Simulation summary

monoclinic zirconium(IV) oxide, substitutional calcium on the zirconium site paired with the fluorine interstitial, charge -3, atom: Ca with 7 O at 2.25 to 2.48 Å and 1 F at 2.47 Å, part of the defect; r2SCAN ΔSCF (remark: such values missed their lab check, which had only other elements); core-level Ca 2p binding-energy shift (relative to Ca on Zr's site at charge -2): 0.25 eV; initial-state part of the Ca 2p shift (relative to Ca on Zr's site at charge -2): 0.25 eV; final-state (screening) part of the Ca 2p shift (relative to Ca on Zr's site at charge -2): 0.00 eV